Formula; Space group; System; Method; Remark; Result
t-ZrO2; -; interstitial nickel atom; HSE; "a lower state may be missing; this method missed its lab check on levels"; PL band width W(300 K) for hole capture by the +1 state 0.73 eV
Al7 N8 Sc1; Cm; interstitial cobalt atom, alloy with an ordered atomic arrangement; DD-RSH-CAM; "a lower state may be missing; this method missed its lab check on levels"; PL band width W(300 K) for hole capture by the +1 state 0.62 eV
alpha-quartz SiO2; P3221; interstitial nitrogen atom; DD-RSH-CAM; "a lower state may be missing; this method missed its lab check on levels"; full width at half maximum of the emission band at 300 K for electron capture at charge +1 1.26 eV
α-AlF3; R-3c; substitutional antimony on the aluminum site; HSE; a charge may not be stable; full width at half maximum of the emission band at 300 K for electron capture at charge +1 1.04 eV
ZB InP; -; substitutional sodium on the indium site; DD-RSH-CAM; -; full width at half maximum of the emission band at 300 K for electron capture at charge -1 0.28 eV
α-Al2O3; -; substitutional phosphorus on the oxygen site; DD-RSH-CAM; this method missed its lab check on levels; PL band width W(300 K) for hole capture by the -1 state 0.80 eV
CuAu-ordered GaAlAs2; -; interstitial titanium atom, alloy with an ordered atomic arrangement; HSE; "a lower state may be missing; this method missed its lab check on levels"; full width at half maximum of the emission band at 300 K for electron capture at charge +2 0.21 eV
zinc blende ZnSe; -; substitutional carbon on the zinc site; HSE; -; PL band width W(300 K) for hole capture by the 0 state 0.48 eV
wurtzite AlN; P63mc; substitutional carbon on the nitrogen site; DD-RSH-CAM; this method missed its lab check on levels; full width at half maximum of the emission band at 300 K for electron capture at charge 0 0.64 eV
cubic SrTiO3; -; substitutional copper on the strontium site; HSE; this method missed its lab check on levels; full width at half maximum of the emission band at 300 K for electron capture at charge +1 0.76 eV
B-Ta2O5; C2/c; interstitial palladium atom; HSE; "a lower state may be missing; this method missed its lab check on levels"; PL band width W(300 K) for hole capture by the +1 state 0.73 eV
sinoite (Si2ON2); -; interstitial gold atom; HSE; "a lower state may be missing; the carriers may be the host's own; this method missed its lab check on levels"; PL band width W(300 K) for hole capture by the 0 state 0.70 eV
Ge1 Si3; P-4m2; substitutional nickel on the silicon site, at the 1c lattice site of an ordered alloy, surrounded by 4 silicon atoms averaging 2.36 Å from the site; HSE; this method missed its lab check on levels; full width at half maximum of the emission band at 300 K for electron capture at charge 0 0.20 eV
4H-SiC; -; substitutional cadmium on the carbon site, 2b site, CN = 4 (Si), d_avg = 1.88 Å; HSE; -; full width at half maximum of the emission band at 300 K for electron capture at charge +2 0.34 eV
beta-Si3N4; -; substitutional beryllium on the silicon site; HSE; -; full width at half maximum of the emission band at 300 K for electron capture at charge -1 0.70 eV
tungstenite (WS2); P63/mmc; substitutional ruthenium on the tungsten site; HSE; -; full width at half maximum of the emission band at 300 K for electron capture at charge +1 0.24 eV
Al7 In1 N8; Cm; substitutional sodium on the indium site, alloy with an ordered atomic arrangement; HSE; a charge may not be stable; full width at half maximum of the emission band at 300 K for electron capture at charge -1 0.60 eV
Al1 Sb1; F-43m; substitutional phosphorus on the aluminum site; DD-RSH-CAM; -; full width at half maximum of the emission band at 300 K for electron capture at charge +1 0.20 eV
cristobalite-like GeSe2; I-42d; substitutional chromium on the germanium site; HSE; this method missed its lab check on levels; full width at half maximum of the emission band at 300 K for electron capture at charge 0 0.36 eV
ordered inverse spinel Zn2SnO4; P4122; substitutional lead on the zinc site, Wyckoff 4c, CN = 4 (O), d_avg = 1.99 Å; HSE; -; full width at half maximum of the emission band at 300 K for electron capture at charge +2 0.64 eV
2H-MoTe2; -; substitutional silicon on the molybdenum site; DD-RSH-CAM; -; PL band width W(300 K) for hole capture by the -1 state 0.17 eV
baddeleyite-type HfO2; -; substitutional tantalum on the hafnium site; HSE; this method missed its lab check on levels; PL band width W(300 K) for hole capture by the 0 state 0.65 eV
hexagonal BN; -; interstitial silver atom; HSE; "a lower state may be missing; a charge may not be stable; this method missed its lab check on levels"; PL band width W(300 K) for hole capture by the 0 state 0.64 eV
wurtzite CdSe; P63mc; Fe on Cd's site; HSE; this method missed its lab check on levels; full width at half maximum of the emission band at 300 K for electron capture at charge +1 0.29 eV
GaAl7N8; Cm; Be on Al's site, an ordered alloy, on the 4b site with 4 N neighbours at a mean 1.89 Å; DD-RSH-CAM; this method missed its lab check on levels; full width at half maximum of the emission band at 300 K for electron capture at charge 0 0.72 eV
periclase (MgO); -; substitutional potassium on the magnesium site; DD-RSH-CAM; this method missed its lab check on levels; full width at half maximum of the emission band at 300 K for electron capture at charge 0 0.80 eV
γ-InSe; R3m; substitutional silicon on the selenium site, 3a site, CN = 3 (In), d_avg = 2.65 Å; DD-RSH-CAM; -; full width at half maximum of the emission band at 300 K for electron capture at charge 0 0.24 eV
α-quartz GeO2; P3121; P on O's site; HSE; not checked against measurements; PL band width W(300 K) for hole capture by the -1 state 0.66 eV
MgAl2O4 spinel; Fd-3m; substitutional gallium on the magnesium site; HSE; "a lower state may be missing; a charge may not be stable; this method missed its lab check on levels"; PL band width W(300 K) for hole capture by the 0 state 0.89 eV
LiNbO3-type LiTaO3; -; substitutional fluorine on the oxygen site; DD-RSH-CAM; this method missed its lab check on levels; PL band width W(300 K) for hole capture by the 0 state 0.76 eV
B3 AlP; -; interstitial carbon atom; HSE; "a lower state may be missing; this method missed its lab check on levels"; full width at half maximum of the emission band at 300 K for electron capture at charge +1 0.39 eV
Ga1 In1 O4 Zn1; R3m; substitutional aluminum on the gallium site; DD-RSH-CAM; "not converged with the cell's size; a charge may not be stable; the carriers may be the host's own"; full width at half maximum of the emission band at 300 K for electron capture at charge +1 0.73 eV